Within HSE06, the (11-20) surface of SrAuAs [P-6m2] (4.4 Å film) (remark: doubtful: this k-mesh is coarse for a metal) is found to have an electron affinity χ of 2.78 eV.